Simulation summary

crystal & space group & method & result \\
\hline
orthorhombic HfNb2Mo & Immm, no. 71 & r²SCAN & reflectance (λ = 450 nm) 53 %; reflectance (λ = 550 nm) 55 %; reflectance (λ = 633 nm) 58 %; reflectance (λ = 650 nm) 58 % \\
tetragonal BaFeAsO & P4/nmm, no. 129 & r²SCAN & imaginary dielectric function ε2 (interband only) at 3 eV 4.7; imaginary dielectric function ε2 (interband only) at 5 eV 3.8 \\
monoclinic CsNiO2 & C2/m, no. 12 & r2SCAN+U & average electron effective mass 9.20 mₑ \\
trigonal CsLiReCl6 & P312, no. 149 & r2SCAN+rVV10 & absolute value of the nuclear quadrupole coupling constant of lithium 0.012 MHz; highest ν_NQR(Li) 0.006 MHz; principal component of the electric field gradient at the rhenium site -0.061 ×10²¹ V/m²; EFG asymmetry parameter η at the Re site 0.26; absolute value of the nuclear quadrupole coupling constant of rhenium 2.85 MHz; highest ν_NQR(Re) 0.845 MHz \\